Simulation summary

Task: estimate the DFT-r2SCAN result for monoclinic La1 S6 Sc3 (P2_1/m, No. 11).
Answer: effective mass of electrons 0.81 mₑ

Q: What does DFT-r2SCAN give for trigonal F6 Mg2 Sn1 (P-31m, No. 162)?
A: The effective mass of electrons is 0.78 mₑ.

Task: estimate the DFT-r2SCAN result for K3Sm2ErO6 (C2/m).
Answer: effective mass of electrons 0.70 mₑ

Task: estimate the r2SCAN+rVV10 result for monoclinic Br4 Ca1 Ge1 (C2/m, No. 12).
Answer: effective mass of electrons 0.53 mₑ

Task: estimate the r2SCAN+rVV10 result for triclinic C16H16Cl2GaNO3 (P-1, No. 2).
Answer: effective mass of electrons 11.00 mₑ

Q: What does r2SCAN+rVV10 give for CsPbBr3 (P4/mbm)?
A: The effective mass of electrons is 0.25 mₑ.

Q: What does r2SCAN+rVV10 give for monoclinic Al2 Si1 Te6 (C2/c, No. 15)?
A: The effective mass of electrons is 1.20 mₑ.

Task: estimate the r2SCAN+rVV10 result for C16H14BrNO2S2 (P-1).
Answer: effective mass of electrons 7.70 mₑ

Q: What does r2SCAN+rVV10 give for Rb3Ce2InSe6 (C2/m)?
A: The effective mass of electrons is 1.10 mₑ.

Q: What does DFT-r2SCAN give for tetragonal Ba1 Eu2 O7 Ti2 (I4/mmm, No. 139)?
A: The effective mass of electrons is 2.50 mₑ.

Task: estimate the r2SCAN+rVV10 result for AgInSeS (Cc).
Answer: effective mass of electrons 0.11 mₑ

Task: estimate the DFT-r2SCAN result for tetragonal Cd2 In1 Li1 S4 (I-42m, No. 121).
Answer: effective mass of electrons 0.24 mₑ

Task: estimate the r2SCAN+rVV10 result for triclinic C6H7K2NO9S (P-1, No. 2).
Answer: effective mass of electrons 15.00 mₑ

Q: What does r2SCAN+U+rVV10 give for orthorhombic Br3 F1 Mn1 Tl2 (Immm, No. 71)?
A: The effective mass of electrons is 0.39 mₑ.

Q: What does DFT-r2SCAN give for monoclinic Li2SeO4·H2O (P2_1, No. 4)?
A: The effective mass of electrons is 0.72 mₑ.

Q: What does r2SCAN+rVV10 give for monoclinic Cu1 In1 Mg1 Te3 (Cm, No. 8)?
A: The effective mass of electrons is 0.14 mₑ.